* the gas-phase protolysis RhCl(PF3)2 + (CH3)3CNH2 → Rh((CH3)3CNH)(PF3)2 + HCl: collision-limit rate theory on ωB97M-V//ωB97X-D3(BJ) (remark: this method missed its lab check on rates; no saddle was found, and the real rate may be far lower; the pair may be trapped as a complex) upper bound on log₁₀(k∞/k_coll) at 100 °C -12.3, upper bound on log₁₀(k∞/k_coll) at 200 °C -10.1, upper bound on log₁₀(k∞/k_coll) at 300 °C -8.7, upper bound on log₁₀(k∞/k_coll) at 400 °C -7.7